Calculated properties

tetragonal NbNiAl2 (space group No. 119) / DFT (r2SCAN) / DOS within ~0.4 eV of EF 0.790 states/eV per atom